First-principles data

Crystal, Case, Theory, Remark, Binding energy to the surface (negative if bound) [eV]
CO2 adsorbed on CO-precovered Mo(110) with 10.7 CO per nm², A = 1.12 nm², optB88-vdW//rev-vdW-DF2, the same calculation in rev-vdW-DF2 missed its lab check on clean surfaces, -0.19